We ran GGA-PBEsol on a neutral P-on-As antisite in In4P2AsSb in Pm (32-atom cell) and found that its mean radial displacement of the defect's first coordination shell (positive outward) is -0.064 angstrom and its maximum atomic displacement in the host lattice is 0.070 angstrom.
When a neutral vacant As site (site 1 of 2) in Al₆As₂PSb₃ in Pm, no. 6 (48-atom cell) is calculated with GGA-PBEsol, the mean radial displacement of the defect's first coordination shell (positive outward) is -0.163 angstrom and the maximum atomic displacement in the host lattice is 0.971 angstrom.
We ran r²SCAN on a neutral vacant Ta site in C₃Ta₂Zr in P3̄m1, no. 164 (24-atom cell) and found that its mean radial displacement of the defect's first coordination shell (positive outward) is 0.074 angstrom and its maximum atomic displacement in the host lattice is 0.082 angstrom.
We ran r²SCAN on a neutral vacant vanadium site in CNbV in P3m1, no. 156 (27-atom cell) and found that its mean radial displacement of the defect's first coordination shell (positive outward) is 0.082 angstrom and its maximum atomic displacement in the host lattice is 0.085 angstrom.
When a neutral Cu-on-Al antisite (site 2 of 4) in CuAl7 in C2/m (24-atom cell) is calculated with r²SCAN, the mean radial displacement of the defect's first coordination shell (positive outward) is -0.031 angstrom and the maximum atomic displacement in the host lattice is 0.039 angstrom.
When a neutral vacant Zr site (site 1 of 2) in HfN₆Nb₂Zr₃ in P6̄m2, no. 187 (48-atom cell) is calculated with r²SCAN, the mean radial displacement of the defect's first coordination shell (positive outward) is 0.067 angstrom and the maximum atomic displacement in the host lattice is 0.073 angstrom.
We ran r²SCAN on a neutral Ir vacancy in LaIrSi3 in I4mm (25-atom cell) and found that its mean radial displacement of the defect's first coordination shell (positive outward) is -0.018 angstrom and its maximum atomic displacement in the host lattice is 0.254 angstrom.
We ran GGA-PBEsol on a neutral vacant S site (site 1 of 6) in Cd₅HgS₆ in P3m1, no. 156 (36-atom cell) and found that its mean radial displacement of the defect's first coordination shell (positive outward) is -0.418 angstrom and its maximum atomic displacement in the host lattice is 0.686 angstrom.
We ran r²SCAN on a neutral vacant Mg site (site 3 of 3) in Mg₃S₈Zn₅ in Pm, no. 6 (32-atom cell) and found that its mean radial displacement of the defect's first coordination shell (positive outward) is 0.064 angstrom and its maximum atomic displacement in the host lattice is 0.191 angstrom.
When a neutral Ti-on-Mg antisite in geikielite (MgTiO3) in R-3 (40-atom cell) is calculated with GGA-PBEsol, the mean radial displacement of the defect's first coordination shell (positive outward) is -0.065 angstrom and the maximum atomic displacement in the host lattice is 0.084 angstrom.
When a neutral Ti-on-Hf antisite in HfTiO4 in Pmc21 (24-atom cell) is calculated with r²SCAN, the mean radial displacement of the defect's first coordination shell (positive outward) is -0.101 angstrom and the maximum atomic displacement in the host lattice is 0.304 angstrom.
When a neutral vacant Ru site (next to 8 Al, 1 Pt and 5 Ru) in Al₅NiPt₂Ru₂ in P4mm, no. 99 (40-atom cell) is calculated with GGA-PBE, the mean radial displacement of the defect's first coordination shell (positive outward) is -0.006 angstrom and the maximum atomic displacement in the host lattice is 0.068 angstrom.
When a neutral vacant Sr site in cubic O₃SrTi (35-atom cell) is calculated with GGA-PBEsol, the mean radial displacement of the defect's first coordination shell (positive outward) is 0.079 angstrom and the maximum atomic displacement in the host lattice is 0.094 angstrom.
When a neutral Y-on-Al antisite in Y2AlSi2 in C2/m (under +1.5% of biaxial strain in the (001) plane, 35-atom cell) is calculated with GGA-PBEsol, the mean radial displacement of the defect's first coordination shell (positive outward) is 0.099 angstrom and the maximum atomic displacement in the host lattice is 0.103 angstrom.
We ran GGA-PBEsol on a neutral N vacancy in WTaN2 in P-6m2 (36-atom cell) and found that its mean radial displacement of the defect's first coordination shell (positive outward) is -0.014 angstrom and its maximum atomic displacement in the host lattice is 0.051 angstrom.
We ran GGA-PBE on a neutral V vacancy in V in Im-3m (32-atom cell) and found that its mean radial displacement of the defect's first coordination shell (positive outward) is -0.155 angstrom and its maximum atomic displacement in the host lattice is 0.155 angstrom.
When a neutral Br-on-Cl antisite in Li2ClBr in R-3m (28-atom cell) is calculated with GGA-PBE, the mean radial displacement of the defect's first coordination shell (positive outward) is 0.078 angstrom and the maximum atomic displacement in the host lattice is 0.080 angstrom.
We ran r²SCAN on a neutral Ni vacancy (site 4 of 5) in Mn3Co2Ni7 in P2/m (24-atom cell) and found that its mean radial displacement of the defect's first coordination shell (positive outward) is -0.013 angstrom and its maximum atomic displacement in the host lattice is 0.097 angstrom.
We ran PBE+D3(BJ) on a neutral S-on-W antisite (next to 3 S and 3 Te) in W2S3Te in P3m1 (24-atom cell) and found that its mean radial displacement of the defect's first coordination shell (positive outward) is 0.074 angstrom and its maximum atomic displacement in the host lattice is 0.117 angstrom.
When a neutral Ta vacancy (site 2 of 2) in Ta4MnS8 in P63/mmc (26-atom cell) is calculated with GGA-PBE, the mean radial displacement of the defect's first coordination shell (positive outward) is 0.077 angstrom and the maximum atomic displacement in the host lattice is 0.191 angstrom.
We ran GGA-PBEsol on a neutral Ge vacancy (site 3 of 7) in Ge7C in P3m1 (32-atom cell) and found that its mean radial displacement of the defect's first coordination shell (positive outward) is -0.463 angstrom and its maximum atomic displacement in the host lattice is 0.500 angstrom.
We ran GGA-PBE on a neutral vacant As site in As₂Mn₂Sr in P3̄m1, no. 164 (under -1.6% of biaxial strain in the (0001) plane (on the ordered crystal's own axes), 30-atom cell) and found that its mean radial displacement of the defect's first coordination shell (positive outward) is -0.132 angstrom and its maximum atomic displacement in the host lattice is 0.368 angstrom.
When a neutral Se vacancy in rhombohedral GeSe in R3m (32-atom cell) is calculated with GGA-PBEsol, the mean radial displacement of the defect's first coordination shell (positive outward) is -0.199 angstrom and the maximum atomic displacement in the host lattice is 0.818 angstrom.
When a neutral Hf antisite on the Zr site in HfO₄Zr in P4̄m2, no. 115 (24-atom cell) is calculated with GGA-PBE, the mean radial displacement of the defect's first coordination shell (positive outward) is -0.017 angstrom and the maximum atomic displacement in the host lattice is 0.017 angstrom.
When a neutral vacant In site in Ga₂InP₃ in I4̄m2, no. 119 (30-atom cell) is calculated with GGA-PBEsol, the mean radial displacement of the defect's first coordination shell (positive outward) is -0.358 angstrom and the maximum atomic displacement in the host lattice is 0.408 angstrom.
When a neutral Cu antisite on the Zn site in Cu₂O₄Zn in Fddd, no. 70 (28-atom cell) is calculated with GGA-PBE, the mean radial displacement of the defect's first coordination shell (positive outward) is -0.052 angstrom and the maximum atomic displacement in the host lattice is 0.087 angstrom.
We ran GGA-PBEsol on a neutral vacant Mg site in orthorhombic LiMgN (24-atom cell) and found that its mean radial displacement of the defect's first coordination shell (positive outward) is -0.010 angstrom and its maximum atomic displacement in the host lattice is 2.271 angstrom.
When a neutral P antisite on the Ga site (site 2 of 3) in Al₂Ga₃P₅ in Cm, no. 8 (30-atom cell) is calculated with GGA-PBEsol, the mean radial displacement of the defect's first coordination shell (positive outward) is 0.023 angstrom and the maximum atomic displacement in the host lattice is 0.131 angstrom.
We ran GGA-PBEsol on a neutral vacant Zr site (site 2 of 2) in HfO₈Zr₃ in Amm2, no. 38 (24-atom cell) and found that its mean radial displacement of the defect's first coordination shell (positive outward) is 0.056 angstrom and its maximum atomic displacement in the host lattice is 0.303 angstrom.
When a neutral vacant Pt site in fluorite-type Al₂Pt in Fm3̄m, no. 225 (48-atom cell) is calculated with GGA-PBEsol, the mean radial displacement of the defect's first coordination shell (positive outward) is -0.014 angstrom and the maximum atomic displacement in the host lattice is 0.038 angstrom.
We ran GGA-PBEsol on a neutral vacant Si site in low quartz (O₂Si) (27-atom cell) and found that its mean radial displacement of the defect's first coordination shell (positive outward) is -0.147 angstrom and its maximum atomic displacement in the host lattice is 0.540 angstrom.
We ran rVV10 on a neutral Ge vacancy (site 2 of 2) in GeBiSbTe4 in C2/m (42-atom cell) and found that its mean radial displacement of the defect's first coordination shell (positive outward) is -0.012 angstrom and its maximum atomic displacement in the host lattice is 0.112 angstrom.